An In atom (neighbours O at 2.03, 2.06, 2.11, 2.18 and 2.28 Å; nearest metal Ga at 3.30 Å; 2.76 Å from the defect) at interstitial H (charge +1; as a hydroxyl; nearest metals In at 2.7 Å, Ga at 2.7 Å, In at 2.7 Å, In at 2.8 Å and In at 2.9 Å) in a-In–Ga–Zn–O with cation ratio In:Ga:Zn = 4:1:1 was studied in r²SCAN (remark: not checked against measurements; a learned potential made the glass; without the cell's charged background, about 0.2 eV higher per unit of positive charge; with the core hole its sign may differ), where its In 1s XPS binding energy shift (initial-state approximation) referenced to the mean of all In sites in the defect-free film equals 0.51 eV and its initial-state chemical shift of the In 1s XPS binding energy from the same atom's defect-free value equals 0.40 eV. An In atom (neighbours O at 2.07, 2.09, 2.11, 2.12 and 2.19 Å; nearest metal Zn at 3.06 Å) in a-In–Ga–Zn–O with cation ratio In:Ga:Zn = 5:1:6 (quenched structure 3, no defects) was studied in r²SCAN (remark: not checked against measurements; a learned potential made the glass), where its In 1s XPS binding energy shift (initial-state approximation) referenced to the mean of all In sites in the defect-free film equals -0.42 eV. Within r²SCAN, an In atom (bonded to 4 O; to 5 O without the defect; 2.29 Å from the defect) at an O vacancy (charge 0; the missing O was bonded to 4 In; nearest metals In at 1.7 Å, In at 2.2 Å, In at 2.3 Å, In at 2.6 Å and Zn at 3.1 Å) in amorphous indium zinc oxide with an atomic In:Zn ratio of 1:1 (remark: not checked against measurements; a learned potential made the glass; includes a lasting rearrangement of the glass; with the core hole its sign may differ) is found to have an In 1s XPS binding energy shift (initial-state approximation) referenced to the mean of all In sites in the defect-free film of 0.56 eV and an initial-state chemical shift of the In 1s XPS binding energy from the same atom's defect-free value of 0.22 eV. An In atom (bonded to 6 O; 3.05 Å from the defect) at interstitial H (charge -1; as a hydroxyl; nearest metals Ga at 2.4 Å, Ga at 2.5 Å, Ga at 2.5 Å, Ga at 2.8 Å and In at 2.9 Å) in amorphous indium gallium oxide with an atomic In:Ga ratio of 1:1 was studied in r²SCAN (remark: not checked against measurements; a learned potential made the glass; it may ionize in a larger cell; metals trap two of the electrons, and in HSE06 such forms are almost never as stable as charge +1; includes a lasting rearrangement of the glass; without the cell's charged background, about 0.2 eV higher per unit of positive charge; with the core hole its sign may differ), where its In 1s XPS binding energy shift (initial-state approximation) referenced to the mean of all In sites in the defect-free film equals 0.04 eV and its initial-state chemical shift of the In 1s XPS binding energy from the same atom's defect-free value equals -0.07 eV. Within r²SCAN, an In atom (bonded to 6 O; 2.61 Å from the defect) at interstitial H (charge +1; as a hydroxyl; nearest metals Zn at 2.4 Å, Ga at 2.5 Å, In at 2.6 Å, In at 2.9 Å and Ga at 3.0 Å) in a-In–Ga–Zn–O with cation ratio In:Ga:Zn = 3:2:1 (remark: not checked against measurements; a learned potential made the glass; without the cell's charged background, about 0.2 eV higher per unit of positive charge; with the core hole its sign may differ) is found to have an In 1s XPS binding energy shift (initial-state approximation) referenced to the mean of all In sites in the defect-free film of -0.09 eV and an initial-state chemical shift of the In 1s XPS binding energy from the same atom's defect-free value of -0.10 eV. Within r²SCAN, an In atom (bonded to 6 O; to 5 O without the defect; 3.97 Å from the defect) at an O vacancy (charge +2; the missing O was bonded to 3 In; nearest metals In at 2.4 Å, In at 2.6 Å, In at 2.9 Å, Zn at 3.1 Å and In at 4.0 Å) in InGaZnO₄ in a low-density amorphous state at 4.75 g/cm³ (remark: not checked against measurements; a learned potential made the glass; without the cell's charged background, about 0.2 eV higher per unit of positive charge; with the core hole its sign may differ) is found to have an In 1s XPS binding energy shift (initial-state approximation) referenced to the mean of all In sites in the defect-free film of -0.10 eV and an initial-state chemical shift of the In 1s XPS binding energy from the same atom's defect-free value of -0.02 eV. Within r²SCAN, an In atom (bonded to 6 O; 3.53 Å from the defect) at an O vacancy (charge 0; the missing O was bonded to 3 In and 1 Zn; nearest metals In at 1.7 Å, In at 1.9 Å, Zn at 2.2 Å, In at 2.7 Å and In at 3.5 Å) in a-In–Ga–Zn–O with cation ratio In:Ga:Zn = 5:1:3 (remark: not checked against measurements; a learned potential made the glass; with the core hole its sign may differ) is found to have an In 1s XPS binding energy shift (initial-state approximation) referenced to the mean of all In sites in the defect-free film of -0.01 eV and an initial-state chemical shift of the In 1s XPS binding energy from the same atom's defect-free value of 0.02 eV. An In atom (bonded to 5 O; to 6 O without the defect; 2.06 Å from the defect) at an O vacancy (charge +2; the missing O was bonded to 1 In, 2 Ga and 1 Zn; nearest metals Zn at 2.0 Å, In at 2.1 Å, Ga at 2.2 Å, Ga at 2.3 Å and In at 3.7 Å) in a-In–Ga–Zn–O with cation ratio In:Ga:Zn = 3:1:2 was studied in r²SCAN (remark: not checked against measurements; a learned potential made the glass; includes a lasting rearrangement of the glass; without the cell's charged background, about 0.2 eV higher per unit of positive charge; with the core hole its sign may differ), where its In 1s XPS binding energy shift (initial-state approximation) referenced to the mean of all In sites in the defect-free film equals 0.21 eV and its initial-state chemical shift of the In 1s XPS binding energy from the same atom's defect-free value equals 0.00 eV. An In atom (bonded to 5 O; to 6 O without the defect; 3.82 Å from the defect) at an O vacancy (charge +2; the missing O was bonded to 2 In, 1 Ga and 1 Zn; nearest metals Zn at 2.0 Å, In at 2.3 Å, In at 2.4 Å, Ga at 2.5 Å and Ga at 2.7 Å) in a-In–Ga–Zn–O with cation ratio In:Ga:Zn = 4:2:3 was studied in r²SCAN (remark: not checked against measurements; a learned potential made the glass; without the cell's charged background, about 0.2 eV higher per unit of positive charge; with the core hole its sign may differ), where its In 1s XPS binding energy shift (initial-state approximation) referenced to the mean of all In sites in the defect-free film equals -0.04 eV and its initial-state chemical shift of the In 1s XPS binding energy from the same atom's defect-free value equals 0.42 eV. Within r²SCAN, an In atom (bonded to 5 O; to 6 O without the defect; 2.43 Å from the defect) at an O vacancy (charge +2; the missing O was bonded to 3 In and 1 Zn; nearest metals In at 2.1 Å, In at 2.4 Å, Zn at 2.5 Å, In at 2.8 Å and Zn at 3.1 Å) in amorphous In-Ga-Zn oxide (In:Ga:Zn = 2:1:1) (remark: not checked against measurements; a learned potential made the glass; includes a lasting rearrangement of the glass; without the cell's charged background, about 0.2 eV higher per unit of positive charge; with the core hole its sign may differ) is found to have an In 1s XPS binding energy shift (initial-state approximation) referenced to the mean of all In sites in the defect-free film of 0.24 eV and an initial-state chemical shift of the In 1s XPS binding energy from the same atom's defect-free value of 0.05 eV. Within r²SCAN, an In atom (bonded to 6 O; to 5 O without the defect; 3.84 Å from the defect) at an O vacancy holding one H (charge +1; as H on metal; the missing O was bonded to 4 In; nearest metals In at 2.2 Å, In at 2.2 Å, In at 2.4 Å, In at 2.6 Å and In at 3.6 Å) in In₂O₃ in the amorphous phase (remark: not checked against measurements; a learned potential made the glass; includes a lasting rearrangement of the glass; without the cell's charged background, about 0.2 eV higher per unit of positive charge; with the core hole its sign may differ) is found to have an In 1s XPS binding energy shift (initial-state approximation) referenced to the mean of all In sites in the defect-free film of -0.01 eV and an initial-state chemical shift of the In 1s XPS binding energy from the same atom's defect-free value of -0.15 eV. An In atom (bonded to 5 O and 1 H; to 5 O without the defect; 1.98 Å from the defect) at interstitial H (charge -1; as H on metal; nearest metals In at 1.8 Å, In at 2.0 Å, Ga at 3.2 Å, In at 3.3 Å and Zn at 3.5 Å) in a-In–Ga–Zn–O with cation ratio In:Ga:Zn = 10:1:1 was studied in r²SCAN (remark: not checked against measurements; a learned potential made the glass; usually not the lowest form at this charge; without the cell's charged background, about 0.2 eV higher per unit of positive charge; with the core hole its sign may differ), where its In 1s XPS binding energy shift (initial-state approximation) referenced to the mean of all In sites in the defect-free film equals 0.05 eV and its initial-state chemical shift of the In 1s XPS binding energy from the same atom's defect-free value equals -0.09 eV. Within r²SCAN, an In atom (bonded to 5 O and 1 H; to 6 O without the defect; 2.01 Å from the defect) at an O vacancy holding one H (charge -1; as H on metal; the missing O was bonded to 2 In and 2 Zn; nearest metals Zn at 2.0 Å, In at 2.3 Å, In at 2.4 Å, Ga at 2.5 Å and Zn at 2.6 Å) in a-In–Ga–Zn–O with cation ratio In:Ga:Zn = 3:1:1 (remark: not checked against measurements; a learned potential made the glass; it may ionize in a larger cell; metals trap two of the electrons, and in HSE06 such forms are almost never as stable as charge +1; without the cell's charged background, about 0.2 eV higher per unit of positive charge; with the core hole its sign may differ) is found to have an In 1s XPS binding energy shift (initial-state approximation) referenced to the mean of all In sites in the defect-free film of 0.17 eV and an initial-state chemical shift of the In 1s XPS binding energy from the same atom's defect-free value of 0.33 eV. Within r²SCAN, an In atom (bonded to 5 O; 2.54 Å from the defect) at an O vacancy (charge +2; the missing O was bonded to 3 In; nearest metals In at 2.5 Å, In at 2.5 Å, In at 2.5 Å, In at 3.3 Å and Zn at 3.4 Å) in amorphous In-Ga-Zn oxide (In:Ga:Zn = 2:1:2) (remark: not checked against measurements; a learned potential made the glass; includes a lasting rearrangement of the glass; without the cell's charged background, about 0.2 eV higher per unit of positive charge; with the core hole its sign may differ) is found to have an In 1s XPS binding energy shift (initial-state approximation) referenced to the mean of all In sites in the defect-free film of 0.35 eV and an initial-state chemical shift of the In 1s XPS binding energy from the same atom's defect-free value of 0.31 eV. Within r²SCAN, an In atom (bonded to 5 O; 2.91 Å from the defect) at interstitial H (charge +1; as a hydroxyl; nearest metals Zn at 2.3 Å, Zn at 2.4 Å, Zn at 2.4 Å, Zn at 2.5 Å and Zn at 2.9 Å) in amorphous In-Zn oxide (In:Zn = 1:5) (remark: not checked against measurements; a learned potential made the glass; includes a lasting rearrangement of the glass; without the cell's charged background, about 0.2 eV higher per unit of positive charge; with the core hole its sign may differ) is found to have an In 1s XPS binding energy shift (initial-state approximation) referenced to the mean of all In sites in the defect-free film of 0.26 eV and an initial-state chemical shift of the In 1s XPS binding energy from the same atom's defect-free value of -0.19 eV. Within r²SCAN, an In atom (bonded to 5 O; to 6 O without the defect; 2.28 Å from the defect) at an O vacancy (charge +2; the missing O was bonded to 3 In; nearest metals In at 2.3 Å, In at 2.5 Å, In at 2.6 Å, In at 2.6 Å and Ga at 3.5 Å) in amorphous indium gallium oxide with an atomic In:Ga ratio of 3:1 (remark: not checked against measurements; a learned potential made the glass; without the cell's charged background, about 0.2 eV higher per unit of positive charge; with the core hole its sign may differ) is found to have an In 1s XPS binding energy shift (initial-state approximation) referenced to the mean of all In sites in the defect-free film of 0.19 eV and an initial-state chemical shift of the In 1s XPS binding energy from the same atom's defect-free value of 0.32 eV. An In atom (neighbours O at 2.10, 2.14, 2.18, 2.30 and 2.50 Å; H at 1.83 Å; nearest metal In at 3.17 Å; 1.83 Å from the defect) at an O vacancy holding two H (charge +2; as one H on metal and a hydroxyl; the missing O was bonded to 4 In; nearest metals In at 2.1 Å, In at 2.2 Å, In at 2.7 Å, In at 3.1 Å and In at 3.5 Å) in amorphous indium zinc oxide with an atomic In:Zn ratio of 2:1 was studied in r²SCAN (remark: not checked against measurements; a learned potential made the glass; without the cell's charged background, about 0.2 eV higher per unit of positive charge; with the core hole its sign may differ), where its In 1s XPS binding energy shift (initial-state approximation) referenced to the mean of all In sites in the defect-free film equals 0.21 eV and its initial-state chemical shift of the In 1s XPS binding energy from the same atom's defect-free value equals 0.16 eV. Within r²SCAN, an In atom (bonded to 5 O and 1 H; to 5 O without the defect; 1.92 Å from the defect) at interstitial H (charge -1; as H on metal; nearest metals In at 1.9 Å, In at 1.9 Å, Zn at 3.0 Å, Ga at 3.3 Å and In at 3.4 Å) in amorphous In-Ga-Zn oxide (In:Ga:Zn = 2:2:1) (remark: not checked against measurements; a learned potential made the glass; usually not the lowest form at this charge; without the cell's charged background, about 0.2 eV higher per unit of positive charge; with the core hole its sign may differ) is found to have an In 1s XPS binding energy shift (initial-state approximation) referenced to the mean of all In sites in the defect-free film of -0.06 eV and an initial-state chemical shift of the In 1s XPS binding energy from the same atom's defect-free value of -0.12 eV. Within r²SCAN, an In atom (neighbours O at 2.13, 2.16, 2.22, 2.24, 2.29 and 2.32 Å; nearest metal Zn at 3.01 Å) in amorphous indium zinc oxide with an atomic In:Zn ratio of 1:3 (quenched structure 3, no defects) (remark: not checked against measurements; a learned potential made the glass) is found to have an In 1s XPS binding energy shift (initial-state approximation) referenced to the mean of all In sites in the defect-free film of 0.08 eV. An In atom (bonded to 6 O; 3.90 Å from the defect) at an O vacancy (charge +2; the missing O was bonded to 3 Ga; nearest metals Ga at 2.0 Å, Ga at 2.2 Å, Ga at 2.3 Å, Ga at 3.2 Å and Ga at 3.9 Å) in amorphous In-Ga oxide (In:Ga = 1:5) was studied in r²SCAN (remark: not checked against measurements; a learned potential made the glass; without the cell's charged background, about 0.2 eV higher per unit of positive charge; with the core hole its sign may differ), where its In 1s XPS binding energy shift (initial-state approximation) referenced to the mean of all In sites in the defect-free film equals -0.06 eV and its initial-state chemical shift of the In 1s XPS binding energy from the same atom's defect-free value equals 0.26 eV. An In atom (bonded to 5 O; 3.12 Å from the defect) at interstitial H (charge -1; as H on metal; nearest metals In at 2.0 Å, In at 2.0 Å, In at 2.7 Å, In at 3.1 Å and In at 3.2 Å) in amorphous In-Zn oxide (In:Zn = 5:1) was studied in r²SCAN (remark: not checked against measurements; a learned potential made the glass; usually not the lowest form at this charge; includes a lasting rearrangement of the glass; without the cell's charged background, about 0.2 eV higher per unit of positive charge; with the core hole its sign may differ), where its In 1s XPS binding energy shift (initial-state approximation) referenced to the mean of all In sites in the defect-free film equals 0.05 eV and its initial-state chemical shift of the In 1s XPS binding energy from the same atom's defect-free value equals 0.08 eV. Within r²SCAN, an In atom (bonded to 6 O; 3.24 Å from the defect) at interstitial H (charge +1; as a hydroxyl; nearest metals Ga at 2.4 Å, Ga at 2.5 Å, Ga at 2.5 Å, Ga at 2.7 Å and In at 3.2 Å) in amorphous In-Ga-Zn oxide (In:Ga:Zn = 1:3:2) (remark: not checked against measurements; a learned potential made the glass; without the cell's charged background, about 0.2 eV higher per unit of positive charge; with the core hole its sign may differ) is found to have an In 1s XPS binding energy shift (initial-state approximation) referenced to the mean of all In sites in the defect-free film of 0.34 eV and an initial-state chemical shift of the In 1s XPS binding energy from the same atom's defect-free value of 0.14 eV.